Calculated properties

Task: estimate the rev-vdW-DF2 result for Ni2OSBr2 (space group Pmm2) (at 3 GPa).
Answer: a-axis length 3.283 Å, b-axis length 4.233 Å, c-axis lattice parameter 7.425 Å, mass density 5.234 g/cc, mean nearest-neighbour distance 2.200 Å and smallest first-neighbour distance of bromine 2.356 Å

Q: What does DFT (r2SCAN) give for a two-dimensional (2D) nanosheet of PtS₄Sn?
A: The a-axis length is 3.607 Å, the b-axis length is 6.229 Å, the mean nearest-neighbour distance is 2.426 Å, the thickness d from the bottommost to the topmost atom is 2.798 Å, the smallest first-neighbour distance of platinum is 2.398 Å and the first-shell Pt bond distance (max.) is 2.403 Å.